Computed values

## MoN (space group Pnma), Bi substituting for N, rich limits set by the pure elements or spontaneous vacancies, ignoring other compounds
RPBE on r2SCAN geometries results
remark: not checked against measurements; the perfect host can distort, which makes this less sure
defect formation energy of dissolved Bi, Mo-rich chemical potentials, bulk Bi reference: 9.58 eV
defect formation energy of dissolved Bi, N-rich chemical potentials, bulk Bi reference: 10.02 eV